DFT results

Crystal, System, Functional, Remark, Impurity–vacancy binding energy with a neighboring V_Nb (positive values mean attraction) [eV]
substitutional La on the Nb site in amorphous NbN, site average, r2SCAN, not checked against measurements; a learned potential made the glass; some hops differ from the host atom's; sites were chosen for an easy hop of the host's atom, 1.14
substitutional K on the Nb site in amorphous NbN, site average, r2SCAN, not checked against measurements; a learned potential made the glass; some hops differ from the host atom's; only 2 sites gave a value; sites were chosen for an easy hop of the host's atom, 0.62